Calculated properties

Within ωB97M-V//r²SCAN+rVV10, RuO4/In0.5Ga0.5As(110), clean surface (molecularly adsorbed at 0.69 per nm²) (remark: the same calculation in r2SCAN+rVV10 missed its lab check; the alloy is an ordered stand-in; a bond of the surface opens) is found to have an E_ads (negative for stable adsorption) of -4.38 eV. CO adsorbed on bare Ru(10-10) (coverage 1.09 per nm², intact) was studied in RPBE (remark: the same calculation in r2SCAN+rVV10 missed its lab check), where its E_ads (negative for stable adsorption) equals -1.81 eV. Within RPBE//rev-vdW-DF2, CH3 adsorbed on Ru/Si-terminated CsCl-type RuSi(110) precovered with 3.1 PF3 per nm² (slab area 0.97 × 10⁻¹⁴ cm² per cell) (remark: the same calculation in rev-vdW-DF2 missed its lab check on clean surfaces) is found to have an adsorption energy (negative values indicate binding) of -1.07 eV and a change in adsorption energy relative to the clean surface (positive = weaker binding) of 0.27 eV. HCN adsorbed on Rh(100) was studied in r²SCAN+rVV10//rev-vdW-DF2 (remark: the same calculation in rev-vdW-DF2 missed its lab check), where its adsorption energy (negative values indicate binding) equals -2.47 eV and its formation energy relative to CH4(g), NH3(g) and H2(g) equals 1.12 eV. CO(ads) on Si-terminated t-WSi2(112) with preadsorbed Si (14.5 nm⁻²) (slab area 1.24 × 10⁻¹⁴ cm² per cell) was studied in optB88-vdW//rev-vdW-DF2 (remark: the same calculation in rev-vdW-DF2 missed its lab check on clean surfaces; the surface itself rearranges; the search may have missed a lower arrangement of the layer), where its adsorption energy (negative values indicate binding) equals -1.18 eV and its change in adsorption energy relative to the clean surface (positive = weaker binding) equals -0.35 eV. Within RPBE//rev-vdW-DF2, IrF6(ads) on O-precovered Ir(111) with an O areal density of 7.8 × 10^14 cm⁻² (slab area 1.03 × 10⁻¹⁴ cm² per cell) (remark: the same calculation in rev-vdW-DF2 missed its lab check on clean surfaces) is found to have an adsorption energy (negative values indicate binding) of -0.27 eV and a change in adsorption energy relative to the clean surface (positive = weaker binding) of 0.94 eV. Al(CH3)2Cl adsorbed on Al/Sc-terminated Al3Sc(111) precovered with 16.4 Al per nm² (1.16 nm² cell) was studied in RPBE//rev-vdW-DF2 (remark: the same calculation in rev-vdW-DF2 missed its lab check on clean surfaces; the surface itself rearranges; an adsorbed state may be short-lived), where its adsorption energy (negative values indicate binding) equals -0.81 eV. OH on the P-dimer-terminated InP(100)-(2×2) surface with one H on each dimer (molecularly adsorbed at 0.72 per nm²) was studied in r²SCAN+rVV10 in VASP (remark: not checked against measurements; a bond of the surface opens), where its E_ads (negative for stable adsorption) equals -2.44 eV. Within rev-vdW-DF2, Cu(P(CH3)3)(acac) adsorbed on Al/Cu-terminated η2-CuAl(001) (axes b < c < a) (acac: acetylacetonate) (remark: this method missed its lab check) is found to have an adsorption energy (negative values indicate binding) of -3.27 eV and a formation energy referenced to solid Cu and gas-phase CH4, H2O, PH3 and H2 of 3.74 eV. SiH2I2 on IrSi(011) (axes b < a < c), Si termination, precovered with 8.3 I per nm² (slab area 1.57 × 10⁻¹⁴ cm² per cell) was studied in rev-vdW-DF2 (remark: this method missed its lab check on clean surfaces), where its adsorption energy (negative values indicate binding) equals -0.54 eV. MoO2Cl2 adsorbed on Ge(111), with one Cl on each top Ge atom (coverage 0.80 per nm², intact) was studied in rev-vdW-DF2//r²SCAN+rVV10 (remark: not checked against measurements), where its E_ads (negative for stable adsorption) equals -0.26 eV. SiH3N(CH3)2 adsorbed on Si-terminated Mo3Si(110) precovered with 5.9 I per nm² (1.35 nm² cell) was studied in RPBE//rev-vdW-DF2 (remark: the same calculation in rev-vdW-DF2 missed its lab check on clean surfaces), where its adsorption energy (negative values indicate binding) equals 0.16 eV.